Calculated properties

We ran HSE06 on AlSb (Cmcm) and found that its computed bandgap is 0.00 eV. In the lab, AlSb (zincblende, F-43m) shows a band gap of 1.6 eV (0 K).

When SrPdS<sub>2</sub>O (Cmcm, No. 63) (in the SrNiS<sub>2</sub>O lattice) is calculated with HISS+SOC (remark: doubtful: it relaxed to a cell whose proportions differ from the given one's by over 8%), the computed bandgap is 0.75 eV.

When PdTe<sub>2</sub>Br<sub>6</sub> (P-1, No. 2) (external pressure of 2 GPa) is calculated with HSE06+D3(BJ), the computed bandgap is 1.34 eV.

We ran HSE06 on Pb4SSe2Te (Imma) (Imma order with 62% unlike pairs) and found that its computed bandgap is 0.56 eV.

We ran HSE06+D3 on CH4 (I-43m) and found that its computed bandgap is 9.45 eV.

We ran OFR2 on HfAuGa (P-62m, No. 189) and found that its computed bandgap is 0.00 eV.

We ran HSE12 on Li<sub>5</sub>PSe (P4/mmm, No. 123) and found that its computed bandgap is 2.23 eV.

We ran HSE06+D3(BJ) on Ti<sub>3</sub>NbSe<sub>8</sub> (P-6m2, No. 187) and found that its computed bandgap is 0.00 eV.

We ran LDA on Ag<sub>4</sub>Sn (R-3m, No. 166) and found that its computed bandgap is 0.00 eV.

We ran AM05 on A15 Cr<sub>3</sub>Ge (+1% uniaxial strain parallel to [111]) and found that its computed bandgap is 0.00 eV. Experiment gives unstrained Cr3Ge (A15, Pm-3n) a band gap of 0 eV (a metal, no gap).

We ran HSE06 on Cs<sub>6</sub>TaNbPo<sub>8</sub> (P-43m, No. 215) and found that its computed bandgap is 1.82 eV.

We ran HSE06+D3(BJ) on C<sub>6</sub>H<sub>4</sub>Br<sub>2</sub>O<sub>2</sub>Se (Pc, No. 7) (external pressure of 1 GPa) and found that its computed bandgap is 3.98 eV.